Computed values

Compound  Case  Functional  Remark  Result
amorphous MoO3, OH coverage 4.1 nm⁻² (native MoOx model)  reaction Ru(EtCp)2 → C14H17Ru* + H* (by C-H scission; Ru(EtCp)2 = bis(ethylcyclopentadienyl)ruthenium) at a full inhibitor layer of ethanol (bound by EtOH + OH* → C2H5O* + H2O; 3.4 per nm²), less one molecule per cell,, surface cell area 1.46 nm²  optB88-vdW//r2SCAN+rVV10  not checked against measurements; from a constrained structure, not a true saddle; its electronic state is in doubt; one patch of a glass that a learned potential made  transition-state energy relative to the separated reactants 0.08 eV; inhibitor-induced shift in transition-state energy (inhibited minus uninhibited surface, each at its best site) 0.20 eV
bare W(110)  reaction HfCp(NMe2)3 → C11H22HfN3* + H* (by C-H scission; HfCp(NMe2)3 = (cyclopentadienyl)tris(dimethylamido)hafnium) at a full inhibitor layer of aniline (bound by aniline → C6H6N* + ½ H2; 2.7 per nm²), 1.48 nm² cell  r2SCAN+rVV10  not checked against measurements; a product has no bond to the surface, and might desorb  reaction energy with the products still adsorbed, referenced to the separated reactants -0.18 eV